DFT results

When Ca2V2O7 (space group P-1, triclinic) is calculated with r²SCAN, the largest principal value of the r2SCAN BTE lattice thermal conductivity tensor at 300 K is 1.66 W/(m·K).
When NiGa5 (space group I4/mcm) is calculated with r²SCAN, the formation energy from the elements is -0.15 eV/atom.
When Zr6MnTe2 (space group P-62m, hexagonal) is calculated with r²SCAN, the calculated density is 7.32 g/cc, the E_compound − E_competing phases is -10 meV per atom, the atomization energy per atom is 5.20 eV/atom and the density of states at the Fermi level is 0.59 per eV per atom.
When BaAg2SiS4 (space group I222, orthorhombic) is calculated with r²SCAN, the calculated density is 4.56 g/cc, the E_compound − E_competing phases is -26 meV per atom and the atomization energy per atom is 4.10 eV/atom.
We ran r²SCAN on Sc2Sn2O7 (space group Pmmn, orthorhombic) and found that its theoretical VBM–CBM gap is 1.91 eV.
When La3GaSe6 (space group Cmc21, orthorhombic) (temperature: 300) is calculated with Boltzmann equation in PET-MAD, on a structure that the potential relaxed and DFT didn't, the ratio of coherences' conductivity κC to total lattice thermal conductivity at 300 K (Boltzmann equation, machine-learned force field) is 9.77 %, the fraction of the scattering of heat-carrying phonons arising from four-phonon (4ph) processes at 300 K in a Boltzmann transport calculation with a machine learning interatomic potential (MLIP) is 4.7 %, the phonon mean free path at 50% cumulative lattice thermal conductivity at 300 K (BTE, machine-learning potential) is 40.8 nm, the a-axis lattice thermal conductivity at 300 K (BTE, machine-learned potential) is 1.67 W/(m·K), the MLIP-based phonon thermal conductivity in the b direction at 300 K from Boltzmann transport theory is 1.38 W/(m·K) and the lattice thermal conductivity along the c axis at 300 K (BTE, MLIP) is 1.82 W/(m·K).
We ran r²SCAN on Zr6CO2 (space group P-31m, trigonal) and found that its magnetic moment is 0.00 Bohr magnetons per atom.
We ran Boltzmann equation in r2SCAN+rVV10 on NbI2Cl2 (space group Immm) and found that its fraction of the phonon thermal conductivity carried by interband tunneling at 300 K (r2SCAN BTE) is 3.64 %, its max-to-min anisotropy ratio of the phonon thermal conductivity at 300 K from r²SCAN BTE calculations is 4.95, its smallest eigenvalue of the κL tensor at 300 K (r2SCAN-BTE) is 0.84 W/(m·K), its mean fractional phonon linewidth at T = 300 K from r²SCAN Boltzmann transport calculations is 1.91 % and its lattice thermal conductivity (κxx + κyy + κzz)/3 at 300 K (r2SCAN, BTE) is 1.98 W/(m·K).